According to HSE06 on r²SCAN geometries, an O atom (neighbours Zn at 2.05 Å (which has 4 O), Zn at 2.07 Å (3 O), In at 2.11 Å (5 O), In at 2.18 Å (6 O); 2.71 Å from the defect) at an O vacancy holding two H (charge +1; as two H on metals; the missing O was bonded to 2 Ga and 2 Zn; nearest metals Ga at 1.8 Å, Zn at 2.1 Å, Ga at 2.7 Å, Zn at 3.0 Å and Zn at 3.6 Å) in amorphous InGaZnO4 of low density (5.24 g/cm³) (remark: a learned potential made the glass; the structure isn't a minimum in HSE06; this form is never the stable one in HSE06) has a s-orbital spin population in the atom's PAW sphere of 0.002 electrons and a np↑ − np↓ within the atomic PAW sphere of 0.058 electrons.
According to HSE06 on r²SCAN geometries, an H atom (neighbours Zn at 1.82 Å (which has 2 O), Zn at 1.83 Å (3 O), Zn at 1.86 Å (3 O); nearest O at 2.83 and 2.91 Å) at an O vacancy holding one H (charge 0; as H on metal; the missing O was bonded to 4 Zn; nearest metals Zn at 1.8 Å, Zn at 1.8 Å, Zn at 2.2 Å, Zn at 2.7 Å and Zn at 3.3 Å) in amorphous GaZnO_x (Ga/Zn = 1/5) (remark: a learned potential made the glass; it may ionize in a larger cell; this form is never the stable one in HSE06) has a s-orbital spin population in the atom's PAW sphere of 0.003 electrons.
According to LAK on r²SCAN geometries, an O atom (neighbours Zn at 1.95 Å (which has 4 O), Zn at 1.99 Å (4 O), Zn at 2.06 Å (4 O), In at 2.22 Å (4 O); 2.88 Å from the defect) at an O vacancy holding one H (charge 0; as H on metal; the missing O was bonded to 1 In and 3 Zn; nearest metals In at 1.9 Å, Zn at 1.9 Å, In at 2.4 Å, In at 2.6 Å and Zn at 3.2 Å) in amorphous InZnO_x (In/Zn = 1/2) (remark: a learned potential made the glass; it may ionize in a larger cell; this form is never the stable one in HSE06) has a s-orbital spin population in the atom's PAW sphere of 0.005 electrons and a np↑ − np↓ within the atomic PAW sphere of 0.051 electrons.
At the r2SCAN level, an O atom (neighbours Ga at 1.81 Å (which has 3 O), Zn at 1.99 Å (4 O), In at 2.10 Å (6 O); 2.8 Å from the defect) at an O vacancy (charge +1; the missing O was bonded to 2 Ga and 1 Zn; nearest metals Ga at 1.5 Å, Ga at 1.8 Å, Zn at 2.0 Å, In at 3.2 Å and Zn at 3.2 Å) in amorphous In-Ga-Zn oxide (In:Ga:Zn = 1:1:2) (remark: a learned potential made the glass; the structure isn't a minimum in HSE06; this form is never the stable one in HSE06) shows a s-orbital spin population in the atom's PAW sphere of 0.003 electrons and a np↑ − np↓ within the atomic PAW sphere of 0.055 electrons.
At the HSE06 on r²SCAN geometries level, an In atom (neighbours O at 2.06, 2.09, 2.22, 2.36 and 2.42 Å; nearest metal Zn at 2.93 Å; 2.07 Å from the defect) with the most spin in its sphere at an O vacancy (charge +1; the missing O was bonded to 2 In, 1 Ga and 1 Zn; nearest metals In at 2.1 Å, Zn at 2.2 Å, In at 2.4 Å, Ga at 3.0 Å and Zn at 3.1 Å) in amorphous mixed oxide of indium, gallium and zinc in the atomic proportions 1:3:2 (remark: a learned potential made the glass; this form is never the stable one in HSE06) shows a s-orbital spin population in the atom's PAW sphere of 0.093 electrons, a np↑ − np↓ within the atomic PAW sphere of 0.048 electrons and an atomic d spin population ρd within the PAW radius of 0.009 electrons.
According to r2SCAN, an O atom (neighbours In at 2.12 Å (which has 5 O), In at 2.16 Å (4 O), In at 2.22 Å (6 O), In at 2.47 Å (6 O); 2.79 Å from the defect) at an O vacancy (charge +1; the missing O was bonded to 3 In and 1 Zn; nearest metals Zn at 2.0 Å, In at 2.1 Å, In at 2.6 Å, In at 3.1 Å and Zn at 3.6 Å) in amorphous In-Ga-Zn oxide (In:Ga:Zn = 4:2:3) (remark: a learned potential made the glass; it may ionize in a larger cell; this form is never the stable one in HSE06) has a s-orbital spin population in the atom's PAW sphere of 0.012 electrons and a np↑ − np↓ within the atomic PAW sphere of 0.061 electrons.
According to HSE06 on r²SCAN geometries, an O atom (neighbours In at 2.14 Å (which has 5 O), In at 2.23 Å (6 O), In at 2.27 Å (6 O), In at 2.34 Å (4 O); 4.75 Å from the defect) at an O vacancy holding one H (charge 0; as H on metal; the missing O was bonded to 3 In and 1 Zn; nearest metals Zn at 2.1 Å, In at 2.1 Å, In at 2.2 Å, In at 2.4 Å and In at 3.4 Å) in amorphous InZnO_x (In/Zn = 5/1) (remark: a learned potential made the glass; it may ionize in a larger cell; this form is never the stable one in HSE06) has a s-orbital spin population in the atom's PAW sphere of 0.007 electrons and a np↑ − np↓ within the atomic PAW sphere of 0.049 electrons.
According to r2SCAN, a Zn atom (neighbours O at 1.94, 1.95, 1.97 and 2.03 Å; H at 1.85 Å; nearest metal Zn at 2.70 Å; 1.85 Å from the defect) at interstitial H (charge 0; as H on metal; nearest metals Zn at 1.7 Å, Zn at 1.9 Å, In at 2.1 Å, In at 2.7 Å and Zn at 3.1 Å) in amorphous InZnO_x (In/Zn = 1/3) (remark: a learned potential made the glass; the structure isn't a minimum in HSE06; this form is never the stable one in HSE06) has a s-orbital spin population in the atom's PAW sphere of -0.009 electrons, a np↑ − np↓ within the atomic PAW sphere of -0.009 electrons and an atomic d spin population ρd within the PAW radius of 0.052 electrons.
According to HSE06 on r²SCAN geometries, a Zn atom (neighbours O at 1.95, 1.98, 2.04 and 2.09 Å; nearest metal Zn at 2.92 Å; 3.44 Å from the defect) at an O vacancy holding one H (charge 0; as H on metal; the missing O was bonded to 1 In, 1 Ga and 1 Zn; nearest metals Ga at 1.8 Å, Zn at 1.9 Å, In at 2.7 Å, Zn at 3.0 Å and Zn at 3.3 Å) in amorphous mixed oxide of indium, gallium and zinc in the atomic proportions 2:1:2 (remark: a learned potential made the glass; it may ionize in a larger cell; this form is never the stable one in HSE06) has a s-orbital spin population in the atom's PAW sphere of 0.006 electrons, a np↑ − np↓ within the atomic PAW sphere of 0.003 electrons and an atomic d spin population ρd within the PAW radius of 0.002 electrons.
According to HSE06 on r²SCAN geometries, an O atom (neighbours Ga at 1.87 Å (which has 4 O), In at 2.07 Å (5 O), In at 2.09 Å (3 O); 3.29 Å from the defect) at an O vacancy (charge +1; the missing O was bonded to 3 In; nearest metals In at 1.7 Å, In at 2.2 Å, In at 2.3 Å, In at 3.2 Å and In at 3.6 Å) in amorphous In-Ga-Zn oxide (In:Ga:Zn = 10:1:1) (remark: a learned potential made the glass; this form is never the stable one in HSE06) has a s-orbital spin population in the atom's PAW sphere of 0.004 electrons and a np↑ − np↓ within the atomic PAW sphere of 0.047 electrons.
At the LAK on r²SCAN geometries level, a Ga atom (neighbours O at 1.81, 1.85, 1.88 and 1.94 Å; nearest metal Ga at 2.79 Å; 4.61 Å from the defect) at an O vacancy holding one H (charge 0; as H on metal; the missing O was bonded to 2 Ga and 1 Zn; nearest metals Zn at 1.9 Å, Ga at 2.0 Å, Ga at 2.5 Å, Ga at 2.7 Å and Ga at 3.2 Å) in amorphous GaZnO_x (Ga/Zn = 2/1) (remark: a learned potential made the glass; this form is never the stable one in HSE06) shows a s-orbital spin population in the atom's PAW sphere of 0.001 electrons, a np↑ − np↓ within the atomic PAW sphere of 0.000 electrons and an atomic d spin population ρd within the PAW radius of 0.001 electrons.
According to HSE06 on r²SCAN geometries, a Ga atom (neighbours O at 1.80, 1.84 and 1.91 Å; nearest metal Ga at 2.77 Å; 1.78 Å from the defect) with the most spin in its sphere at an O vacancy (charge +1; the missing O was bonded to 3 Ga; nearest metals Ga at 1.7 Å, Ga at 1.8 Å, Ga at 2.3 Å, Ga at 2.7 Å and Ga at 3.4 Å) in amorphous InGaO_x (In/Ga = 1/5) (remark: a learned potential made the glass; the structure isn't a minimum in HSE06; this form is never the stable one in HSE06) has a s-orbital spin population in the atom's PAW sphere of 0.073 electrons, a np↑ − np↓ within the atomic PAW sphere of 0.085 electrons and an atomic d spin population ρd within the PAW radius of 0.009 electrons.
According to LAK on r²SCAN geometries, an H atom (neighbours Zn at 1.76 Å (which has 4 O); nearest O at 2.22 and 2.44 Å) with the most spin in its sphere at interstitial H (charge 0; as H on metal; nearest metals Zn at 1.8 Å, Ga at 2.6 Å, Ga at 2.7 Å, Ga at 2.8 Å and Ga at 2.9 Å) in amorphous Ga-Zn oxide (Ga:Zn = 1:1) (remark: a learned potential made the glass; this form is never the stable one in HSE06) has a s-orbital spin population in the atom's PAW sphere of 0.283 electrons.
At the r2SCAN level, an In atom (neighbours O at 2.06, 2.14, 2.15, 2.18, 2.27 and 2.43 Å; nearest metal Zn at 3.11 Å; 4.31 Å from the defect) at an O vacancy (charge +1; the missing O was bonded to 3 Ga; nearest metals Ga at 1.7 Å, Ga at 2.7 Å, Ga at 3.2 Å, Zn at 3.3 Å and Zn at 3.4 Å) in amorphous In-Ga-Zn oxide (In:Ga:Zn = 1:2:1) (remark: a learned potential made the glass; this form is never the stable one in HSE06) shows a s-orbital spin population in the atom's PAW sphere of 0.003 electrons, a np↑ − np↓ within the atomic PAW sphere of 0.000 electrons and an atomic d spin population ρd within the PAW radius of 0.000 electrons.
According to HSE06 on r²SCAN geometries, an O atom (neighbours Zn at 1.94 Å (which has 4 O), In at 2.14 Å (6 O), In at 2.23 Å (6 O), In at 2.38 Å (4 O); 2.79 Å from the defect) at an O vacancy (charge +1; the missing O was bonded to 3 In; nearest metals In at 1.8 Å, In at 2.3 Å, In at 3.4 Å, In at 3.6 Å and In at 3.7 Å) in amorphous In-Zn oxide (In:Zn = 2:1) (remark: a learned potential made the glass; it may ionize in a larger cell; this form is never the stable one in HSE06) has a s-orbital spin population in the atom's PAW sphere of 0.007 electrons and a np↑ − np↓ within the atomic PAW sphere of 0.044 electrons.
According to r2SCAN, a Zn atom (neighbours O at 1.89, 1.94 and 1.97 Å; nearest metal Zn at 3.00 Å; 2.28 Å from the defect) at an O vacancy (charge +1; the missing O was bonded to 1 In and 3 Zn; nearest metals Zn at 2.0 Å, In at 2.0 Å, Zn at 2.3 Å, Zn at 2.4 Å and Zn at 3.6 Å) in amorphous InZnO_x (In/Zn = 1/5) (remark: a learned potential made the glass; this form is never the stable one in HSE06) has a s-orbital spin population in the atom's PAW sphere of 0.005 electrons, a np↑ − np↓ within the atomic PAW sphere of 0.010 electrons and an atomic d spin population ρd within the PAW radius of 0.006 electrons.